Computed values

La2TaN3O(100) surface (Immm), 4.0 Å slab by MACE-MPA-0 (machine-learned potential) → surface energy σ 0.87 J m⁻²
CsCrSe2(11-20) surface (R-3m), 7.7 Å slab by GGA-PBEsol → surface energy σ 0.39 J m⁻²
Mo2Si3C5(010) surface (Imm2), 7.6 Å slab by DFT-LDA (remark: doubtful: it includes the strain energy of another functional's geometry) → surface energy σ 1.59 J m⁻²
ordered Sn0.5Ge0.5S0.5Se0.5(100) surface (Pmmn), 9.9 Å slab by DFT-LDA (remark: doubtful: it includes the strain energy of another functional's geometry) → surface energy σ 0.57 J m⁻²
PdAu2Cu2Zn2(001) surface (C2/m), 6.3 Å slab by r²SCAN → surface energy σ 1.39 J m⁻²
NbNiSn (F-43m), (110) surface, 6.3 Å film by r²SCAN → surface energy σ 1.56 J m⁻²
NiAuSn3(110) surface (P21/c), 9.2 Å slab by HISS (remark: doubtful: it includes the strain energy of another functional's geometry) → surface energy σ 0.48 J m⁻²
scheelite gadolinium orthovanadate(001) surface, 11.3 Å slab by r²SCAN → surface energy σ 0.82 J m⁻²
tricalcium dinitride(100) surface (C2/m), 19.4 Å slab by r2SCAN+rVV10 → surface energy σ 1.05 J m⁻²
ordered In0.4Ga0.6As0.2Sb0.8(010) surface (Imm2), 8.8 Å slab by GGA-PBEsol → surface energy σ 0.52 J m⁻²
Sc2MnRh3(010) surface (Cmmm), 19.7 Å slab by HSEsol (remark: doubtful: it includes the strain energy of another functional's geometry) → surface energy σ 2.15 J m⁻²
La3GeS2 (P-3m1), (11-20) surface, 8.5 Å film by SOGGA (remark: doubtful: it includes the strain energy of another functional's geometry) → surface energy σ 1.12 J m⁻²
SrAuIn(100) surface (Pnma), 15.3 Å slab by r²SCAN → surface energy σ 0.86 J m⁻²
W5Mo(110) surface (P4/mmm), 4.5 Å slab by HSE (remark: doubtful: it includes the strain energy of another functional's geometry) → surface energy σ 3.48 J m⁻²
Hf2ZrSiC4(11-20) surface (P3m1), 8.7 Å slab by r²SCAN → surface energy σ 1.75 J m⁻²
Na6CdGe2(010) surface (C2/m), 5.2 Å slab by vdW-DF-cx (remark: doubtful: it includes the strain energy of another functional's geometry) → surface energy σ 0.46 J m⁻²